Computed values

At the LAK on r²SCAN geometries level, an O atom (bonded to 2 In, 1 Ga and 1 Zn; 3.89 Å from the defect) at interstitial H (charge +1; as a hydroxyl; nearest metals Zn at 2.5 Å, Zn at 2.6 Å, In at 2.7 Å, In at 3.0 Å and Zn at 3.3 Å) in amorphous multicomponent oxide with In, Ga and Zn cations in a mole ratio of 5:1:6 (remark: such values missed their lab check; a learned potential made the glass; the sign means little, as η is near 1) shows a ¹⁷O QCC (C_Q) of -2.85 MHz.
At the HSE06 on r²SCAN geometries level, an O atom (bonded to 1 In, 1 Ga and 2 Zn; 3.54 Å from the defect) at interstitial H (charge +1; as a hydroxyl; nearest metals Zn at 2.4 Å, Zn at 2.4 Å, In at 2.7 Å, In at 2.8 Å and In at 2.8 Å) in amorphous multicomponent oxide with In, Ga and Zn cations in a mole ratio of 2:1:3 (remark: such values missed their lab check; a learned potential made the glass) shows a ¹⁷O QCC (C_Q) of -2.72 MHz.
According to HSE06 on r²SCAN geometries, an O atom (bonded to 3 Ga; 3.24 Å from the defect) at an O vacancy holding one H (charge -1; as H on metal; the missing O was bonded to 3 Ga; nearest metals Ga at 1.7 Å, Ga at 1.9 Å, Ga at 2.2 Å, Ga at 2.7 Å and Ga at 3.2 Å) in non-crystalline Ga2O3 (remark: such values missed their lab check; a learned potential made the glass; metals trap two of the electrons, and in HSE06 such forms are almost never as stable as charge +1) has a ¹⁷O QCC (C_Q) of 5.03 MHz.
According to HSE06 on r²SCAN geometries, an O atom (bonded to 1 In, 1 Ga and 1 Zn at 1.82 to 2.15 Å) in amorphous InGaZnO4 (cooled at 270 K/ps) (defect-free, quenched sample 2) (remark: such values missed their lab check; a learned potential made the glass; the sign means little, as η is near 1) has a ¹⁷O QCC (C_Q) of 4.22 MHz.
At the LAK on r²SCAN geometries level, an O atom (bonded to 4 In; to 3 In without the defect; 3.77 Å from the defect) at an O vacancy (charge +2; the missing O was bonded to 3 In; nearest metals In at 2.1 Å, In at 2.4 Å, In at 2.5 Å, Ga at 3.1 Å and Zn at 3.5 Å) in amorphous multicomponent oxide with In, Ga and Zn cations in a mole ratio of 5:1:3 (remark: such values missed their lab check; a learned potential made the glass) shows a ¹⁷O QCC (C_Q) of -1.85 MHz.
At the HSE06 on r²SCAN geometries level, an O atom (bonded to 1 In and 3 Zn; to 1 In and 4 Zn without the defect; 2.91 Å from the defect) at an O vacancy holding one H (charge -1; as H on metal; the missing O was bonded to 2 In, 1 Ga and 1 Zn; nearest metals Zn at 1.9 Å, Ga at 2.0 Å, In at 2.1 Å, In at 2.4 Å and Ga at 3.4 Å) in amorphous multicomponent oxide with In, Ga and Zn cations in a mole ratio of 3:1:2 (remark: such values missed their lab check; a learned potential made the glass; it may ionize in a larger cell; metals trap two of the electrons, and in HSE06 such forms are almost never as stable as charge +1) shows a ¹⁷O QCC (C_Q) of 1.78 MHz.
At the r2SCAN meta-GGA level, an O atom (bonded to 2 In and 1 Ga; 3.90 Å from the defect) at interstitial H (charge -1; as a hydroxyl; nearest metals Ga at 2.4 Å, In at 2.7 Å, In at 2.7 Å, In at 2.8 Å and In at 2.8 Å) in amorphous multicomponent oxide with In, Ga and Zn cations in a mole ratio of 2:1:1 (remark: such values missed their lab check; a learned potential made the glass; metals trap two of the electrons, and in HSE06 such forms are almost never as stable as charge +1) shows a ¹⁷O QCC (C_Q) of 4.41 MHz and an electric field gradient asymmetry parameter of 0.67.
According to HSE06 on r²SCAN geometries, an O atom (bonded to 2 Ga and 1 Zn at 1.84 to 2.01 Å) in amorphous multicomponent oxide with In, Ga and Zn cations in a mole ratio of 1:4:1 (melt-quench model no. 2, without defects) (remark: such values missed their lab check; a learned potential made the glass) has a ¹⁷O QCC (C_Q) of 5.46 MHz.
At the HSE06 on r²SCAN geometries level, an O atom (bonded to 3 In; 2.74 Å from the defect) at an O vacancy holding one H (charge +1; as H on metal; the missing O was bonded to 3 In; nearest metals In at 2.0 Å, In at 2.3 Å, In at 2.4 Å, In at 3.1 Å and In at 3.6 Å) in amorphous multicomponent oxide with In, Ga and Zn cations in a mole ratio of 10:1:1 (remark: such values missed their lab check; a learned potential made the glass) shows a ¹⁷O QCC (C_Q) of 5.95 MHz.
According to LAK on r²SCAN geometries, an O atom (bonded to 2 In, 1 Ga and 1 Zn; 2.86 Å from the defect) at interstitial H (charge -1; as a hydroxyl; nearest metals Ga at 2.5 Å, Ga at 2.6 Å, Zn at 2.7 Å, Zn at 2.7 Å and Zn at 3.0 Å) in amorphous In-Ga-Zn oxide (In:Ga:Zn = 2:1:2) (remark: such values missed their lab check; a learned potential made the glass; it may ionize in a larger cell; metals trap two of the electrons, and in HSE06 such forms are almost never as stable as charge +1; includes a lasting rearrangement of the glass) has a ¹⁷O QCC (C_Q) of -1.68 MHz.
At the LAK on r²SCAN geometries level, an O atom (bonded to 3 In and 1 Zn; 2.59 Å from the defect) at interstitial H (charge -1; as H on metal; nearest metals Zn at 1.6 Å, In at 1.9 Å, Zn at 2.4 Å, Zn at 2.7 Å and In at 2.8 Å) in amorphous indium zinc oxide with an atomic In:Zn ratio of 1:1 (remark: such values missed their lab check; a learned potential made the glass; usually not the lowest form at this charge) shows a ¹⁷O QCC (C_Q) of 2.13 MHz.
According to HSE06 on r²SCAN geometries, an O atom (bonded to 3 In; 3.50 Å from the defect) at an O vacancy (charge +2; the missing O was bonded to 2 In and 1 Zn; nearest metals In at 1.9 Å, Zn at 2.0 Å, In at 2.2 Å, In at 3.0 Å and In at 3.2 Å) in amorphous indium zinc oxide with an atomic In:Zn ratio of 5:1 (remark: such values missed their lab check; a learned potential made the glass; the structure isn't a minimum in HSE06) has a ¹⁷O QCC (C_Q) of 5.25 MHz.